Relaxed structures from a DFT study of Mg on In's site at the In core of the 30° Shockley partial in InP (F-43m)

They can include metastable forms and reference structures, such as a clean host or a free molecule. Learned potentials proposed many of the starting structures, and made any amorphous part.

The defect in the dipole's cell (In287MgP288, charge +1), relaxed in r2SCAN:
576
Lattice="22.3452 -20.4671 0.9988 21.172 20.4671 -0.9253 0 0 16.707" pbc="T T T"
P 13.006 9.784 -0.401
In 27.547 7.227 -0.253
P 27.512 9.782 -0.256
In 15.434 10.625 -0.274
In 29.909 10.639 -0.34
P 15.464 13.19 -0.253
P 17.895 6.388 -0.223
P 25.145 6.372 -0.188
In 20.314 7.226 -0.187
P 20.284 9.782 -0.207
In 22.697 10.627 -0.203
P 22.698 13.185 -0.168
In 17.889 14.038 -0.177
In 25.104 14.036 -0.202
P 22.814 2.966 -0.097
In 17.97 3.835 -0.149
In 25.221 3.814 -0.125
P 17.96 16.6 -0.086
P 25.129 16.591 -0.122
In 20.388 17.467 -0.065
In 15.861 0.441 0.039
In 22.955 0.412 0.044
P 13.523 -0.48 0.141
In 20.708 -2.981 0.177
In 27.997 -2.944 0.249
In 13.55 -3.035 0.293
P 30.527 -7.231 0.399
P 32.961 -3.75 0.377
In 11.177 -6.566 0.48
In 32.944 -6.335 0.491
P 11.227 -4.051 0.492
P 8.739 -7.286 0.619
In 6.347 -3.007 0.734
In 35.405 -3.015 0.808
P 6.391 -0.444 0.868
In 4.058 0.469 0.986
P 42.947 -0.439 1.096
P 35.706 -0.449 1.169
In 40.556 0.43 1.16
P 4.407 3.003 1.239
In 6.861 3.831 1.302
P 6.921 6.387 1.421
In 35.975 3.927 1.461
P 35.977 6.461 1.535
P 9.975 -0.638 1.629
In 33.519 0.658 1.594
In 9.36 7.2 1.62
P 11.893 2.92 1.719
P 33.56 3.148 1.674
In 31.142 7.281 1.704
P 31.135 9.826 1.733
In 11.794 10.66 1.669
In 14.304 3.823 1.849
In 28.813 3.844 1.833
P 14.245 6.38 1.768
P 28.757 6.401 1.837
P 16.654 9.785 1.825
In 26.308 10.629 1.839
P 21.524 6.376 1.909
In 16.67 7.225 1.856
In 23.935 7.223 1.896
P 23.903 9.78 1.883
In 19.075 10.628 1.88
P 19.093 13.189 1.912
P 26.304 13.185 1.872
In 21.508 14.041 1.93
P 19.184 2.976 1.961
P 26.428 2.965 1.971
In 21.597 3.821 1.977
P 21.567 16.6 2.018
In 23.979 17.467 1.993
P 31.387 -0.461 2.117
P 24.188 -0.438 2.138
In 12.245 0.409 2.144
In 19.351 0.427 2.142
In 26.595 0.404 2.079
In 21.945 -16.614 2.238
P 16.95 -0.427 2.189
P 19.533 -17.479 2.279
P 22.008 -14.057 2.328
In 24.426 -13.206 2.337
In 22.001 -6.387 2.341
P 21.936 -3.834 2.27
In 17.105 -2.979 2.301
In 24.35 -2.989 2.278
In 17.216 -13.177 2.38
P 17.206 -10.628 2.418
P 24.449 -10.647 2.371
In 19.617 -9.785 2.371
In 26.871 -9.802 2.42
P 19.588 -7.232 2.357
P 26.865 -7.241 2.392
In 14.754 -6.402 2.444
P 14.71 -3.846 2.408
P 29.258 -3.824 2.367
In 31.695 -2.981 2.446
In 29.286 -6.386 2.467
In 9.963 -3.103 2.474
P 31.726 -10.691 2.567
In 12.374 -9.815 2.559
P 12.358 -7.267 2.605
P 34.159 -7.229 2.608
In 7.532 -6.436 2.712
In 36.592 -6.414 2.824
P 7.559 -3.885 2.772
In 7.824 0.429 2.799
P 36.646 -3.842 2.906
In 39.092 -3.01 3
P 2.972 -0.44 3.094
In 0.587 0.437 3.149
P 39.292 -0.446 3.216
In 36.93 0.476 3.282
P 8.136 2.928 3.374
P 37.102 3.018 3.544
In 34.776 7.27 3.648
In 10.594 3.722 3.747
P 10.585 6.306 3.731
In 32.318 3.935 3.783
P 32.359 6.467 3.787
In 13.002 7.207 3.839
P 13.006 9.781 3.778
In 29.922 10.66 3.827
In 27.544 7.244 3.922
P 27.521 9.798 3.92
In 15.43 10.632 3.902
P 15.454 13.2 3.923
P 15.528 2.969 3.974
P 29.983 2.998 3.97
In 17.955 3.816 4.034
In 25.215 3.824 4.041
P 17.889 6.374 3.956
P 25.147 6.38 3.986
In 20.308 7.22 3.992
P 20.286 9.779 3.97
In 22.7 10.631 3.975
P 22.715 13.192 4.008
In 17.881 14.038 3.999
In 25.124 14.051 3.974
P 22.815 2.971 4.075
P 17.941 16.601 4.088
P 25.19 16.613 4.053
In 20.366 17.462 4.111
P 20.583 -0.437 4.219
P 27.784 -0.448 4.222
In 15.664 0.424 4.241
In 22.976 0.419 4.205
In 30.152 0.458 4.153
P 23.132 -17.474 4.325
In 25.554 -16.612 4.334
In 18.348 -16.605 4.377
P 25.628 -14.056 4.43
In 20.806 -13.197 4.421
P 23.214 -7.237 4.438
In 18.379 -6.393 4.448
P 18.321 -3.84 4.382
P 25.579 -3.839 4.388
In 20.723 -2.989 4.352
In 28.002 -2.997 4.429
P 13.223 -0.436 4.369
P 18.392 -14.049 4.462
In 28.054 -13.213 4.501
P 28.088 -10.652 4.52
P 20.817 -10.641 4.458
In 16.001 -9.797 4.519
In 23.233 -9.794 4.456
P 15.975 -7.247 4.515
In 25.634 -6.396 4.467
In 13.477 -2.986 4.474
P 13.6 -10.658 4.613
In 30.515 -9.809 4.636
P 30.524 -7.235 4.579
P 32.975 -3.781 4.591
In 11.114 -6.357 4.666
In 32.948 -6.367 4.682
P 11.059 -3.767 4.685
P 8.733 -7.256 4.792
In 6.435 -3 4.902
In 35.418 -3.011 5
P 6.736 -0.441 4.993
In 4.293 0.427 5.129
P 42.862 -0.443 5.268
In 40.477 0.436 5.331
P 35.691 -0.441 5.358
P 4.446 2.981 5.405
In 6.885 3.814 5.46
P 6.933 6.376 5.584
In 35.976 3.924 5.669
P 35.972 6.46 5.733
In 9.365 7.199 5.79
In 33.524 0.67 5.884
P 11.843 2.885 5.927
P 33.552 3.155 5.879
P 14.231 6.357 5.95
In 31.136 7.29 5.885
P 31.13 9.832 5.901
In 11.797 10.655 5.85
In 14.276 3.792 6.037
P 28.751 6.401 6.007
In 16.658 7.214 6.03
P 16.649 9.777 5.997
In 26.307 10.623 6.017
P 19.192 2.974 6.135
P 26.405 2.967 6.145
In 28.782 3.85 6.064
P 21.526 6.375 6.085
In 23.936 7.22 6.075
P 23.901 9.776 6.061
In 19.071 10.625 6.054
P 19.093 13.186 6.082
P 26.298 13.177 6.055
In 21.509 14.042 6.099
In 23.983 17.478 6.148
In 21.604 3.82 6.155
P 21.572 16.602 6.179
P 16.971 -0.436 6.287
P 24.16 -0.446 6.314
P 31.354 -0.447 6.299
In 19.367 0.425 6.28
In 26.549 0.415 6.286
In 21.929 -16.611 6.417
P 19.513 -17.478 6.458
P 21.999 -14.056 6.505
In 24.416 -13.199 6.515
P 24.444 -10.643 6.548
P 19.583 -7.234 6.542
In 21.996 -6.392 6.523
P 14.711 -3.856 6.533
P 21.93 -3.837 6.455
In 17.104 -2.988 6.457
In 24.343 -2.996 6.461
In 17.212 -13.178 6.566
P 17.203 -10.629 6.605
In 19.614 -9.787 6.553
In 26.867 -9.803 6.6
P 26.861 -7.242 6.57
In 14.759 -6.41 6.601
P 29.244 -3.832 6.557
In 31.675 -3 6.633
In 12.106 0.401 6.565
P 31.728 -10.693 6.742
In 12.374 -9.822 6.694
P 12.36 -7.276 6.693
In 29.284 -6.399 6.652
P 34.163 -7.236 6.797
In 7.527 -6.452 6.902
In 9.928 -3.102 6.914
In 36.591 -6.403 7.007
P 7.529 -3.905 6.993
P 36.638 -3.832 7.103
In 39.086 -3.007 7.183
P 2.994 -0.427 7.177
In 7.683 0.445 7.226
In 0.599 0.437 7.257
P 39.276 -0.445 7.407
In 36.901 0.46 7.531
P 8.092 2.964 7.577
P 9.933 -0.629 7.74
P 37.095 3.009 7.741
In 34.761 7.298 7.841
In 10.563 3.741 7.943
P 10.576 6.319 7.911
In 32.317 3.952 8.002
P 32.346 6.487 7.963
In 12.998 7.208 8.017
P 13.008 9.781 7.957
In 29.909 10.636 8.006
P 15.558 2.974 8.148
P 17.896 6.387 8.13
In 27.544 7.224 8.111
P 20.284 9.782 8.146
P 27.512 9.778 8.098
In 15.433 10.629 8.076
P 15.464 13.196 8.093
P 29.977 3.003 8.154
In 17.971 3.834 8.206
In 25.214 3.815 8.241
P 25.143 6.371 8.166
In 20.314 7.225 8.168
In 22.697 10.627 8.152
P 22.698 13.184 8.185
In 17.89 14.039 8.172
In 25.104 14.036 8.151
P 25.129 16.591 8.231
In 30.1 0.462 8.348
P 22.811 2.965 8.258
P 17.962 16.6 8.256
In 20.387 17.469 8.282
P 27.74 -0.45 8.388
P 20.546 -0.431 8.403
In 15.863 0.441 8.394
In 22.954 0.412 8.396
P 23.137 -17.476 8.488
In 25.562 -16.615 8.491
In 20.707 -2.983 8.53
P 13.524 -0.481 8.495
In 18.333 -16.61 8.562
P 18.391 -14.054 8.642
P 25.631 -14.059 8.595
In 20.802 -13.201 8.602
P 20.817 -10.645 8.636
In 23.232 -9.798 8.636
P 23.213 -7.242 8.616
In 18.367 -6.385 8.628
In 25.631 -6.401 8.648
P 18.299 -3.83 8.561
P 25.57 -3.845 8.567
In 13.55 -3.035 8.646
In 27.987 -2.995 8.622
In 28.061 -13.226 8.668
P 28.09 -10.661 8.695
In 15.987 -9.786 8.7
P 15.957 -7.233 8.697
P 13.575 -10.619 8.794
In 30.516 -9.814 8.813
P 30.525 -7.239 8.76
In 11.177 -6.567 8.833
P 11.227 -4.052 8.845
P 32.977 -3.765 8.767
In 32.946 -6.35 8.859
P 8.739 -7.289 8.968
In 6.347 -3.008 9.087
In 35.417 -2.934 9.191
P 6.391 -0.444 9.219
In 4.058 0.468 9.335
P 42.94 -0.437 9.427
In 40.545 0.428 9.482
P 35.593 -0.387 9.559
P 4.407 3.002 9.591
In 6.861 3.831 9.656
P 6.921 6.386 9.775
In 35.919 3.9 9.857
P 35.971 6.445 9.902
P 9.974 -0.639 9.983
P 33.517 3.132 10.042
In 9.36 7.2 9.975
In 11.795 10.659 10.027
P 11.893 2.919 10.073
P 14.246 6.379 10.123
In 31.136 7.297 10.072
P 31.13 9.839 10.084
In 14.305 3.822 10.203
P 28.759 6.389 10.192
In 16.67 7.226 10.208
P 16.654 9.785 10.174
P 23.903 9.778 10.237
In 19.074 10.63 10.232
In 26.309 10.63 10.194
P 26.304 13.185 10.225
P 19.187 2.975 10.316
P 26.425 2.966 10.334
In 21.6 3.82 10.338
In 28.816 3.83 10.286
P 21.525 6.375 10.264
In 23.937 7.22 10.257
P 19.092 13.19 10.263
In 21.507 14.043 10.281
In 23.977 17.469 10.344
P 31.258 -0.452 10.41
P 21.565 16.602 10.367
P 16.954 -0.426 10.543
P 24.176 -0.444 10.492
In 12.245 0.408 10.498
In 19.357 0.426 10.499
In 26.572 0.413 10.491
P 19.525 -17.482 10.628
In 21.936 -16.617 10.588
P 21.929 -3.837 10.625
In 24.342 -2.994 10.642
P 22.005 -14.061 10.68
In 17.203 -13.184 10.742
In 24.422 -13.21 10.69
P 24.444 -10.653 10.725
In 19.613 -9.789 10.726
P 26.854 -7.251 10.747
P 19.585 -7.235 10.711
In 21.997 -6.391 10.698
P 29.229 -3.845 10.736
In 17.106 -2.979 10.655
In 33.506 0.667 10.687
P 17.203 -10.633 10.774
In 26.865 -9.81 10.775
In 14.754 -6.4 10.799
In 29.275 -6.403 10.828
P 14.711 -3.845 10.761
In 9.962 -3.103 10.827
In 31.644 -2.958 10.783
P 31.727 -10.692 10.923
In 12.374 -9.812 10.917
P 12.358 -7.264 10.959
P 34.164 -7.232 10.97
In 7.533 -6.439 11.065
P 7.559 -3.887 11.125
In 36.596 -6.407 11.172
In 7.821 0.428 11.152
P 36.661 -3.843 11.253
In 39.106 -3.01 11.352
P 2.968 -0.439 11.44
In 0.581 0.436 11.488
P 39.363 -0.459 11.555
In 36.976 0.385 11.633
P 8.135 2.927 11.729
P 37.099 2.963 11.897
In 34.771 7.278 12.009
In 10.593 3.721 12.1
P 10.584 6.305 12.085
P 13.007 9.78 12.133
In 32.372 3.981 12.174
P 32.347 6.511 12.152
In 13.001 7.206 12.193
In 29.922 10.662 12.186
P 15.529 2.969 12.328
P 30.035 2.966 12.349
P 17.889 6.375 12.309
P 25.152 6.376 12.342
In 20.309 7.221 12.346
In 27.551 7.242 12.282
P 20.286 9.781 12.323
P 27.522 9.797 12.272
In 15.431 10.629 12.253
In 22.7 10.632 12.328
P 15.458 13.194 12.27
In 25.123 14.053 12.327
P 22.82 2.97 12.433
In 17.956 3.817 12.388
In 25.225 3.817 12.423
P 22.713 13.194 12.361
In 17.882 14.036 12.353
P 17.947 16.596 12.444
P 25.187 16.615 12.407
In 20.368 17.461 12.465
P 20.59 -0.435 12.576
P 27.756 -0.446 12.606
In 15.666 0.425 12.594
In 22.986 0.418 12.577
In 30.157 0.384 12.582
P 23.13 -17.474 12.673
In 18.319 -16.621 12.727
In 25.552 -16.612 12.685
P 18.322 -3.837 12.737
P 25.568 -3.845 12.748
In 20.725 -2.987 12.71
P 13.225 -0.435 12.723
P 18.392 -14.061 12.813
P 25.629 -14.056 12.783
In 20.802 -13.204 12.774
P 20.815 -10.646 12.812
In 23.23 -9.797 12.81
P 23.21 -7.241 12.793
In 18.381 -6.39 12.803
In 25.63 -6.399 12.826
In 13.478 -2.985 12.828
In 27.985 -2.99 12.802
In 28.054 -13.211 12.854
P 28.091 -10.65 12.874
In 16.004 -9.792 12.874
P 15.978 -7.243 12.869
P 30.531 -7.228 12.934
P 32.988 -3.742 12.916
P 13.604 -10.65 12.969
In 30.518 -9.801 12.99
In 11.114 -6.355 13.02
In 32.949 -6.324 13.025
P 11.059 -3.765 13.039
P 8.733 -7.254 13.147
In 6.433 -3.001 13.255
In 35.453 -2.986 13.35
P 6.73 -0.441 13.346
In 4.284 0.427 13.482
In 33.601 0.632 13.492
P 42.889 -0.446 13.623
In 40.508 0.432 13.681
P 35.861 -0.48 13.768
P 4.443 2.981 13.758
In 6.883 3.814 13.813
P 6.932 6.377 13.938
In 35.95 3.911 13.999
P 35.986 6.454 14.078
In 9.364 7.201 14.143
P 33.578 3.096 14.222
In 11.794 10.665 14.199
P 11.842 2.885 14.28
P 14.231 6.356 14.304
In 31.134 7.301 14.255
P 31.13 9.843 14.264
In 14.275 3.792 14.391
In 28.828 3.838 14.432
P 21.528 6.376 14.439
P 28.755 6.398 14.36
In 16.658 7.214 14.384
In 23.939 7.22 14.429
P 16.649 9.777 14.351
P 23.902 9.777 14.413
In 19.07 10.625 14.408
In 26.308 10.624 14.369
P 19.092 13.186 14.439
P 26.297 13.178 14.408
P 19.192 2.976 14.489
P 26.433 2.961 14.508
In 21.605 3.82 14.51
In 21.508 14.043 14.454
P 21.57 16.603 14.537
In 23.982 17.478 14.504
P 16.973 -0.435 14.641
In 19.369 0.426 14.635
P 24.177 -0.439 14.683
P 31.535 -0.329 14.653
In 26.585 0.402 14.711
P 19.518 -17.479 14.801
In 21.929 -16.611 14.766
P 21.933 -3.835 14.811
In 17.105 -2.986 14.811
In 24.346 -2.989 14.825
P 22.004 -14.055 14.856
In 17.216 -13.178 14.913
In 24.419 -13.196 14.868
P 24.449 -10.639 14.901
In 19.617 -9.785 14.906
P 19.586 -7.231 14.896
P 26.872 -7.234 14.922
In 21.999 -6.389 14.878
P 14.712 -3.854 14.887
P 29.269 -3.806 14.906
In 31.679 -2.857 14.921
In 12.105 0.401 14.918
P 17.208 -10.628 14.958
In 12.374 -9.816 15.047
In 26.872 -9.794 14.953
P 12.361 -7.27 15.047
In 14.76 -6.407 14.955
In 29.293 -6.367 14.999
P 31.728 -10.691 15.095
P 34.16 -7.226 15.139
In 7.527 -6.452 15.257
P 7.528 -3.905 15.347
In 9.927 -3.101 15.268
In 36.597 -6.423 15.358
P 36.659 -3.861 15.446
In 39.097 -3.007 15.539
P 2.995 -0.426 15.537
In 0.599 0.437 15.622
In 7.68 0.445 15.579
P 39.354 -0.454 15.781
In 36.992 0.462 15.84
P 8.09 2.963 15.93
P 9.932 -0.629 16.093
P 37.12 3.01 16.071
In 34.767 7.303 16.169
In 10.562 3.741 16.296
In 32.314 3.929 16.274
P 10.575 6.32 16.263
P 32.366 6.472 16.316
In 12.997 7.21 16.369
P 15.557 2.974 16.501
P 30.008 2.961 16.495
Mg 30.219 0.451 16.667
P 23.136 -17.474 16.842
In 25.562 -16.614 16.845
P 20.546 -0.429 16.759
P 27.865 -0.414 16.763
In 18.351 -16.607 16.909
P 25.632 -14.057 16.949
P 18.3 -3.828 16.916
P 25.588 -3.84 16.92
P 18.401 -14.051 16.991
In 20.81 -13.197 16.954
In 28.061 -13.223 17.021
P 28.091 -10.657 17.047
P 20.823 -10.642 16.989
In 15.991 -9.783 17.049
In 23.237 -9.793 16.988
P 15.959 -7.23 17.05
P 23.22 -7.238 16.969
In 18.368 -6.383 16.981
In 25.639 -6.392 16.998
P 13.579 -10.614 17.144
In 30.517 -9.806 17.164
